Calculated properties

## gaseous AsBr, name: arsenic monobromide
binary-encounter-Bethe (BEB) theory on Hartree-Fock orbitals with an ωB97M-V threshold results
remark: this method missed its lab check
maximum total electron ionization cross section σ_max: 8.28 Å²